Simulation summary

Within MACE-MPA-0 (machine-learned potential), Th₂P₂SeS (P4mm, #99) (superlattice with a 1 + 1 repeat) is found to have a maximum zone-centre phonon frequency ω_max of the modelled cell of 295.2 1/cm.
Within SevenNet-0 (machine-learned potential), SnHfPbBaO₆ (P4mm, #99) (superlattice with a 1 + 1 repeat) is found to have a maximum zone-centre phonon frequency ω_max of the modelled cell of 708.4 1/cm.